r2SCAN meta-GGA run on NaGd2CuS4 (Cmcm) finished: conduction-band effective mass along a = 0.37 m₀, electron effective mass along b = 1.1 m₀, c-axis electron effective mass = 6.1 m₀
r²SCAN+rVV10 run on HgUI6 (P-1) finished: electron effective mass at 22° from [11−1] = 30 m₀
r2SCAN meta-GGA run on CdV2O6 (C2/m) finished: me* at 3° from c = 3.1 m₀, electron effective mass along b = 3.5 m₀, mn* at 3° to the bc-plane normal = 24 m₀
r²SCAN+rVV10 run on Rb4SiTe4 (P42/nmc) finished: effective mass of electrons in the (001) plane = 0.73 m₀, c-axis electron effective mass = 2.4 m₀
r²SCAN+rVV10 run on HgAl2Te3Se (P1) finished: electron effective mass at 5° from [110] = 0.16 m₀, electron effective mass at 17° from [1−10] = 0.24 m₀, effective electron mass at 16° to the ab-plane normal = 0.30 m₀
r2SCAN meta-GGA run on Na2Cd2TeO6 (C2/m) finished: effective electron mass at 2° to the ab-plane normal = 0.46 m₀, conduction-band effective mass normal to that direction = 0.33 m₀
r²SCAN+U run on LiMnVO4 (Cmcm) finished: conduction-band effective mass along a = 3.3 m₀, electron effective mass along b = 12 m₀, c-axis electron effective mass = 18 m₀
r²SCAN+rVV10 run on TlAuH2F8 (P-1) finished: electron effective mass at 14° from [1−10] = 0.52 m₀, electron effective mass at 31° from [111] = 0.72 m₀, electron effective mass at 5° from [11−1] = 0.91 m₀
r2SCAN meta-GGA run on Sr2PtH6 (Cmce) finished: c-axis electron effective mass = 0.21 m₀, electron effective mass along b = 0.25 m₀, conduction-band effective mass along a = 1.1 m₀
r²SCAN+rVV10 run on K3Ac3ZrS8 (R-3m) finished: effective mass of electrons in the (001) plane = 0.60 m₀, c-axis electron effective mass = 2.4 m₀
r²SCAN+U+rVV10 run on Cs5FeO4 (P21/c) finished: me* at 18° from c = 0.55 m₀, electron effective mass along b = 0.56 m₀, mn* at 18° to the bc-plane normal = 0.58 m₀
r²SCAN+U+rVV10 run on CsTlMn2Cl6 (C2/c) finished: effective electron mass at 14° to the ab-plane normal = 2.0 m₀, electron effective mass me* at 14° from a = 3.4 m₀, electron effective mass along b = 6.4 m₀
r2SCAN meta-GGA run on MgHfN2 (Pnma) finished: electron effective mass along b = 0.35 m₀, conduction-band effective mass along a = 0.77 m₀, c-axis electron effective mass = 1.0 m₀
r2SCAN meta-GGA run on Rb3AcBi2O6 (P-3m1) finished: effective mass of electrons in the (001) plane = 0.80 m₀, c-axis electron effective mass = 1.7 m₀
r²SCAN+rVV10 run on 1T-zirconium disulfide (P-3m1) finished: effective mass of electrons in the (001) plane = 0.55 m₀, c-axis electron effective mass = 2.0 m₀
r²SCAN+rVV10 run on NaHgPS4 (I-4) finished: effective mass of electrons in the (001) plane = 0.48 m₀, c-axis electron effective mass = 0.57 m₀
r²SCAN+U run on Tl2MnF4 (I4/mmm) finished: effective mass of electrons in the (001) plane = 0.52 m₀, c-axis electron effective mass = 0.79 m₀
r²SCAN+rVV10 run on Au(O2)Cl (C2/c) finished: me* (⊥ ab) = 0.88 m₀, electron effective mass along b = 3.0 m₀, conduction-band effective mass along a = 4.4 m₀
r²SCAN+rVV10 run on Tl2Ag2NpSe4 (C2/m) finished: electron effective mass along b = 2.9 m₀, electron effective mass at 23° from [101] = 3.0 m₀, electron effective mass at 15° from [10−1] = 6.0 m₀
r2SCAN meta-GGA run on aluminum sulfide (Al2S3) (C2/m) finished: effective electron mass at 14° to the ab-plane normal = 0.46 m₀, electron effective mass along b = 0.48 m₀, electron effective mass me* at 14° from a = 0.64 m₀
r²SCAN+rVV10 run on C9H9F3N2O3S (P21) finished: conduction-band effective mass along a = 20 m₀
r²SCAN+rVV10 run on carbon dioxide (CO2) (P42/mnm) finished: effective mass of electrons in the (001) plane = 0.64 m₀, c-axis electron effective mass = 0.87 m₀
r²SCAN+rVV10 run on ZrSe2Br2 (P-1) finished: me* at 10° from c = 1.7 m₀, electron effective mass at 10° from [1−10] = 3.0 m₀, electron effective mass at 11° from [11−1] = 14 m₀
r2SCAN meta-GGA run on Tl2Ra2Cu2HgO8 (I4mm) finished: effective mass of electrons in the (001) plane = 0.83 m₀
r2SCAN meta-GGA run on Rb2TlF3 (C2/m) finished: electron effective mass me* at 5° from a = 0.71 m₀, electron effective mass along b = 0.74 m₀, effective electron mass at 5° to the ab-plane normal = 0.79 m₀
r²SCAN+rVV10 run on Tl2PbSiTe4 (I-42m) finished: effective mass of electrons in the (001) plane = 0.73 m₀, c-axis electron effective mass = 0.33 m₀
r²SCAN+rVV10 run on CsAgHfS3 (P21/m) finished: electron effective mass along b = 0.36 m₀, mn* at 8° to the bc-plane normal = 1.7 m₀, me* at 8° from c = 5.6 m₀
r2SCAN meta-GGA run on Gd3FeAlS7 (P63) finished: c-axis electron effective mass = 2.0 m₀
r²SCAN+rVV10 run on C8H2Ni2O6 (R3m) finished: c-axis electron effective mass = 19 m₀
r²SCAN+rVV10 run on C15H23NO5 (P1) finished: conduction-band effective mass along a = 1.7 m₀, conduction-band effective mass at 8° to the b direction = 27 m₀
r2SCAN meta-GGA run on CsRbSeF6 (P3m1) finished: effective mass of electrons in the (001) plane = 1.4 m₀, c-axis electron effective mass = 8.9 m₀
r²SCAN+rVV10 run on Ba4P3 (Pbam) finished: c-axis electron effective mass = 0.55 m₀, conduction-band effective mass along a = 1.0 m₀, electron effective mass along b = 1.3 m₀